We ran DFT (r2SCAN) on SmCdB5O10 [P21/c] and found that its distance between the nearest boron and oxygen atoms is 1.35 Å, its distance between the nearest cadmium and oxygen atoms is 2.21 Å and its distance between the nearest samarium and oxygen atoms is 2.37 Å.
When tetragonal Mo<sub>2</sub>CrGe (molybdenum chromium germanide) [P4<sub>2</sub>/mmc] is calculated with DFT (r2SCAN), the nearest-neighbour spacing d(Cr–Cr) is 2.40 Å, the nearest-neighbour spacing d(Mo–Mo) is 2.43 Å and the distance between the nearest molybdenum and germanium atoms is 2.69 Å.